crystal & system & method & remark & linear lattice strain per dopant density [Å³] & calculated change in the band gap from the dopants' lattice strain alone [eV] \\
\hline
In$_{2}$O$_{3}$:Sc (Ia-3, 6.25% of In sites, [Sc] = 1.9×10²¹ cm⁻³) & periodic array of neutral dopants, site beside 6 O, at the undoped r2SCAN lattice, site symmetry 2 & r²SCAN & not checked against measurements; another form is close in energy, and other methods may prefer it & -0.84 & 0.027 \\
In$_{2}$O$_{3}$:Ti (Ia-3, 6.25% of In sites, [Ti] = 1.9×10²¹ cm⁻³) & periodic array of neutral dopants, site beside 6 O, at the undoped r2SCAN lattice, site symmetry 2 & r²SCAN & not checked against measurements; another form is close in energy, and other methods may prefer it & -0.83 & 0.027 \\